Within ωB97M-V//ωB97X-D3(BJ), gaseous InHCl⁻ (anion of: chlorohydridoindium) is found to have a spin multiplicity of the ground state of 1.
Within ωB97M-V//ωB97X-D3(BJ), gaseous IrH(PF3)⁺ (cation of: hydrido(trifluorophosphine)iridium) is found to have a spin multiplicity of the ground state of 2.
Within ωB97M-V//ωB97X-D3(BJ), gaseous MnCl (name: manganese monochloride) is found to have a spin multiplicity of the ground state of 7.
gaseous Mo(dmae) (name: (2-dimethylaminoethoxo)molybdenum) was studied in ωB97M-V//ωB97X-D3(BJ), where its spin multiplicity of the ground state equals 6.
Within ωB97M-V//ωB97X-D3(BJ), gaseous PdI2 (name: palladium diiodide) is found to have a spin multiplicity of the ground state of 1.
gaseous FeH2(CO) (name: carbonyldihydridoiron) was studied in ωB97M-V//ωB97X-D3(BJ) (remark: a ground state's spin is unsure), where its spin multiplicity of the ground state equals 5.
Within ωB97M-V//ωB97X-D3(BJ), gaseous CoH2F⁻ (anion of: fluorodihydridocobalt) (remark: a structure keeps a stray imaginary mode) is found to have a spin multiplicity of the ground state of 4.
Within ωB97M-V//ωB97X-D3(BJ), gaseous POF (name: fluorooxophosphorus) is found to have a spin multiplicity of the ground state of 1.
Within ωB97M-V//ωB97X-D3(BJ), gaseous MnH(CO)2 (name: dicarbonylhydridomanganese) (remark: a ground state's spin is unsure) is found to have a spin multiplicity of the ground state of 5.
Within ωB97M-V//ωB97X-D3(BJ), gaseous MoOClBr⁻ (anion of: bromochlorooxomolybdenum) is found to have a spin multiplicity of the ground state of 2.
gaseous MoCl(OH)⁻ (anion of: chloro(hydroxo)molybdenum) was studied in ωB97M-V//ωB97X-D3(BJ), where its spin multiplicity of the ground state equals 6.
Within ωB97M-V//ωB97X-D3(BJ), gaseous MoCp(NH2)2⁺ (cation of: diamido(cyclopentadienyl)molybdenum) (remark: a ground state's spin is unsure) is found to have a spin multiplicity of the ground state of 3.
Within ωB97M-V//ωB97X-D3(BJ), gaseous IrOCl2 (name: dichlorooxoiridium) is found to have a spin multiplicity of the ground state of 2.
Within ωB97M-V//ωB97X-D3(BJ), gaseous ReO(NH2) (name: amidooxorhenium) is found to have a spin multiplicity of the ground state of 3.
gaseous AuBr3⁺ (rearranged, cation of: gold tribromide) was studied in ωB97M-V//ωB97X-D3(BJ), where its spin multiplicity of the ground state equals 2.
Within ωB97M-V//ωB97X-D3(BJ), gaseous IrClBr2⁻ (anion of: dibromochloroiridium) (remark: a ground state's spin is unsure) is found to have a spin multiplicity of the ground state of 2.
Within ωB97M-V//ωB97X-D3(BJ), gaseous IrI (name: iridium monoiodide) is found to have a spin multiplicity of the ground state of 3.
gaseous WFCl3 (name: trichlorofluorotungsten) was studied in ωB97M-V//ωB97X-D3(BJ), where its spin multiplicity of the ground state equals 3.
Within ωB97M-V//ωB97X-D3(BJ), gaseous NCl2⁻ (in loosely held pieces, anion of: nitrogen dichloride) is found to have a spin multiplicity of the ground state of 3.
gaseous Ni(C2H4)⁺ (cation of: (ethylene)nickel) was studied in ωB97M-V//ωB97X-D3(BJ), where its spin multiplicity of the ground state equals 2.
Within ωB97M-V//PBE0-D3(BJ), gaseous WOF2 is found to have a ground-state spin multiplicity of 1.
Within ωB97M-V//ωB97X-D3(BJ), gaseous Ga(NEtMe)2⁺ (cation of: bis(ethylmethylamido)gallium) is found to have a spin multiplicity of the ground state of 1.
Within ωB97M-V//ωB97X-D3(BJ), gaseous Rh(C5Me5)(C2H4)⁺ (cation of: (ethylene)(pentamethylcyclopentadienyl)rhodium) is found to have a spin multiplicity of the ground state of 2.
gaseous IrH2Cl (name: chlorodihydridoiridium) was studied in ωB97M-V//ωB97X-D3(BJ), where its spin multiplicity of the ground state equals 1.
Within ωB97M-V//PBE0-D3(BJ), gaseous WI2 is found to have a ground-state spin multiplicity of 5.
Within ωB97M-V//ωB97X-D3(BJ), gaseous Ni(NMe2)2⁻ (anion of: bis(dimethylamido)nickel) is found to have a spin multiplicity of the ground state of 2.
Within ωB97M-V//PBE0-D3(BJ), gaseous Ag(hfac) (hfac: hexafluoroacetylacetonato) is found to have a ground-state spin multiplicity of 1.
Within ωB97M-V//ωB97X-D3(BJ), gaseous RuH2Cl2 (name: dichlorodihydridoruthenium) is found to have a spin multiplicity of the ground state of 3.
Within ωB97M-V//ωB97X-D3(BJ), gaseous GaMe(OiPr)⁻ (anion of: isopropoxo(methyl)gallium) is found to have a spin multiplicity of the ground state of 1.
Within ωB97M-V//ωB97X-D3(BJ), gaseous Al(vinyl)Cl⁻ (anion of: chloro(vinyl)aluminium) is found to have a spin multiplicity of the ground state of 1.
gaseous BiS⁺ (cation of: bismuth monosulfide) was studied in ωB97M-V//ωB97X-D3(BJ), where its spin multiplicity of the ground state equals 1.
gaseous Rh(CO)3⁺ (cation of: tricarbonylrhodium) was studied in ωB97M-V//ωB97X-D3(BJ), where its spin multiplicity of the ground state equals 1.